a-InZnO (In:Zn = 5:1), O atom (bonded to 3 In and 1 Zn; 2.37 Å from the defect) at interstitial H (charge +1; as a hydroxyl; nearest metals In at 2.4 Å, In at 2.5 Å, In at 2.6 Å, In at 2.8 Å and In at 3.3 Å) | r2SCAN meta-GGA (remark: not checked against measurements; a learned potential made the glass; without the cell's charged background, about 0.2 eV higher per unit of positive charge; with the core hole its sign may differ) | initial-state ΔBE(O 1s) vs. the O mean in the defect-free film 0.21 eV | ΔEB(O 1s, initial state) with respect to the same site in the defect-free cell 0.06 eV
β-Si3N4(0001) with 6.0 Si-H and 6.0 NH per nm², etch step (*N)2(*NH)SiH + HF(g) + H2O(g) → (*N)2(*NH)SiF + H2(g) + H2O(g) (HF replacing H, with H2O as the proton's relay), 1.50 nm² cell | ωB97M-V//r²SCAN+rVV10 with a CCSD(T) cluster correction (remark: not checked against measurements) | joint adsorption energy of both molecules prior to reaction, with negative values for bound states -0.88 eV | energy of reaction between the separated reactants and the separated products -1.56 eV | reaction energy with products still adsorbed, relative to the separated reactants -1.94 eV | energy to desorb both gaseous products 0.38 eV
HfF4(100) slab with one more HfF4 unit, reaction Hf* + 4 F* + Hacac(g) → HfF3(acac)(g) + HF(g) at the added Hf atom (originally bonded to 6 F), A = 1.52 nm² per surface cell | HSE06-D3(BJ)//r²SCAN+rVV10 (remark: r2SCAN+rVV10 missed its lab check on which materials etch) | total reaction energy per atom removed 1.40 eV
polar orthorhombic (Pca21) Hf0.25Zr0.75O2 with uncompensated vacancies on 6.25% of the O sites, stress-free, one quasi-random Zr24Hf8O60 cell | r²SCAN+rVV10 | effective coordination number (ECN) of Hf 6.7 | mean bond length at Hf sites 2.129 Å | effective coordination number (ECN) of Zr 6.2 | mean bond length at Zr sites 2.141 Å | effective coordination number (ECN) of O 3.4 | mean bond length at O sites 2.136 Å
gas-phase dissociative electron attachment e⁻ + (SiMe2OMe)2O → CH3OSi(CH3)2OSi(CH3)2OCH2⁻ (rearranged) + H, parent molecule: 1,3-dimethoxytetramethyldisiloxane | PBE0-D3(BJ)//ωB97X-D3(BJ) (remark: not checked against measurements) | thermochemical onset at 0 K 2.50 eV
(Sc, P)-codoped t-Hf0.5Zr0.5O2 (P42/nmc) with dopants on 3.12% and 3.12% of cation sites, respectively, fully relaxed, single Hf15Zr15ScPO64 SQS | r²SCAN+rVV10 | effective coordination number (ECN) of Sc 6.7 | mean bond length at Sc sites 2.172 Å | effective coordination number (ECN) of Hf 6.5 | mean bond length at Hf sites 2.132 Å | effective coordination number (ECN) of Zr 6.6 | mean bond length at Zr sites 2.145 Å
gas-phase reaction Pb(OEt)4 → PbH(OEt)3 + MeCHO | ωB97M-V//PBE0-D3(BJ) (remark: not checked against measurements) | one-step enthalpy of the transition state relative to the reactants at 298 K 180.3 kJ mol⁻¹ | Δ‡G (one step, 298 K, 1 bar) 184 kJ mol⁻¹ | Δ‡G (one step, 500 K, 1 bar) 185 kJ mol⁻¹ | Δ‡G (one step, 700 K, 1 bar) 186 kJ mol⁻¹
dissociative electron capture by gaseous SiH2Cl to give SiHCl⁻ and atomic hydrogen | CCSD(T)//ωB97X-D3(BJ) (remark: not checked against measurements) | thermochemical onset at 0 K 1.36 eV